With r2SCAN, we obtain for InAl4As3Sb2 (100) (C2, No. 5) (18.8 Å thick film) (remark: doubtful: this method may have relaxed the cell to another structure than the given one) an ionization potential (IP) of 5.0 eV. Calculations on a sheet of iridium nickel selenide (IrNiSe4) (C2/m, No. 12) (1 ML) with r²SCAN+D3(BJ) yield an average nearest-neighbor distance ⟨dNN⟩ of 2.404 Å, an out-of-plane distance between the outermost atoms of 2.725 Å, a lattice constant a of 3.638 Å and a b-axis lattice constant of 5.986 Å. Calculations on In4AsP3S8Se8 (C2, No. 5) with PET-OMat-S+D3(BJ) (machine-learned potential) yield an aggregate shear-wave velocity VS of 1.602 km/s and a Debye temperature from elastic constants of 180.6 K. With PET-MAD-S 1.6 (machine-learned potential), we obtain for Y6PbGeC2 (Fm-3m) a bulk modulus K of 82 GPa. With r2SCAN, we obtain for Pb incorporated on the Ge sublattice (Pb_Ge) in La4GeAs2 (I-42d, No. 122) (1 in every 4 substituted) a lattice constant a of 9.358 Å, a cell length c of 9.275 Å, a mean dopant–neighbour distance over the 8 closest atoms of 3.334 Å and a ΔV/V (per-atom volumes) of 1.595 %. Calculations on a neutral Mn-on-Co antisite (site 1 of 3) in MnCo5Ga6 (Immm) (24-atom cell, from the pure elements) with r2SCAN (remark: doubtful) yield a ΔEf of 0.5 eV. With PBEsol, we obtain for the (100) surface of rhodium cobalt antimonide (Rh2CoSb) (I4/mmm, No. 139) (3.9 Å thick film) a surface energy γ of 1.9 J m-2. Calculations on a neutral S-site vacancy (V_S) (6-fold site) in potassium titanium sulfide (K2TiS3) (C2/c, No. 15) (24-atom supercell, elemental reference states) with r2SCAN yield a ΔEf of 2.9 eV. With HSE06, we obtain for I incorporated on the Se sublattice (I_Se) (3-fold site) in sodium tantalum vanadium selenide (Na2TaVSe4) (P-6m2, No. 187) (1 in every 16 substituted) (remark: doubtful) a theoretical largest Eg near the Fermi energy of 0.375 eV, a theoretical energy separation between the highest filled and lowest empty states of 0.375 eV, a total magnetic moment per cell of 5 Bohr magnetons and a max. atomic spin moment ms of 2.156 Bohr magnetons. With r2SCAN, we obtain for Mn incorporated on the Si sublattice (Mn_Si) in hafnium platinum silicide (HfPtSi) (Pnma, No. 62) (1 in every 8 substituted) (remark: doubtful: the moment doesn't fit the electron count, so bands are partly filled on this k-mesh) a total magnetic moment per cell of 3.152 Bohr magnetons and a max. atomic spin moment ms of 3.663 Bohr magnetons. Calculations on neutral interstitial N (N_i) in ScNb2Rh9 intermetallic (P4/mmm, No. 123) (cell size N_atoms = 48) with BEEF-vdW yield a density of states N(E) averaged over approximately EF ± 0.4 eV of 0.720 states/eV per atom. With r2SCAN, we obtain for the (010) surface of Ta5Pt intermetallic (Cmmm, No. 65) (13.5 Å thick film) a work function of 4.6 eV. With MACE-MPA-0 (machine-learned potential), we obtain for barium titanate (001) (C2/m, No. 12) (18.1 Å thick film) a surface energy γ of 0.7 J m-2. Calculations on a sheet of Hf3TiS2Se6 (C2/m) (1 layer) with r²SCAN+D3(BJ) yield an electron affinity of 5.4 eV. Calculations on Ag incorporated on the Mg sublattice (Ag_Mg) in magnesium beryllium tin arsenide (MgBeSn2As4) (I-4, No. 82) (1 in every 4 substituted) with PBEsol yield an energy of substitution of 1.5 eV. Calculations on MnSnSb2O8 (010) (Cmmm, No. 65) (3.4 Å thick film) with PBEsol+DMFT (remark: not the ground state) yield a largest screened d-shell local moment in the paramagnetic phase of 3.855 Bohr magnetons and a highest instantaneous on-site magnetic moment of the d electrons of 3.937 Bohr magnetons. With MS0, we obtain for Ag2InBS4 (100) (I-4, No. 82) (13.9 Å thick film) an electron affinity of 3.6 eV. With TASK, we obtain for Zn incorporated on the Se sublattice (Zn_Se) (site 2 of 2) in γ-gallium selenide (R3m, No. 160) (1 in every 14 substituted) a total magnetic moment per cell of 1.996 Bohr magnetons and a max. atomic spin moment ms of 0.248 Bohr magnetons. With PBEsol+DMFT, we obtain for a (100) film of YMnSiN (film thickness ~7 Å, plane indexed on the ordered lattice) a largest screened d-shell local moment in the paramagnetic phase of 2.853 Bohr magnetons and a highest instantaneous on-site magnetic moment of the d electrons of 3.158 Bohr magnetons. With BEEF-vdW, we obtain for neutral interstitial Zn (Zn_i) in strontium zinc silicide (SrZn4Si3) (P4/mmm, No. 123) (cell size N_atoms = 32) a density of states N(E) averaged over approximately EF ± 0.4 eV of 0.217 states/eV per atom. With PBEsol0, we obtain for stannite Cu2HgSiTe4 (I-42m, No. 121) a theoretical largest Eg near the Fermi energy of 1.493 eV and a theoretical energy separation between the highest filled and lowest empty states of 1.493 eV. Calculations on the (100) surface of CaMgBi intermetallic (I4/mmm, No. 139) (9.0 Å thick film) with r2SCAN yield an average nearest-neighbor distance ⟨dNN⟩ of 3.127 Å, a height difference between the highest and lowest nuclei in the film of 7.036 Å and a minimum nearest-neighbour distance of 3.040 Å. Calculations on ordered ScTe0.125Se0.875 (C2/m, No. 12) with r2SCAN yield an average volume per atom of 21 Å3/atom. Calculations on Ni incorporated on the Ag sublattice (Ni_Ag) in calcium silver zinc silicide (CaAgZnSi2) (I-4m2, No. 119) (1 in every 5 substituted) with r2SCAN yield an energy of substitution of -0.9 eV.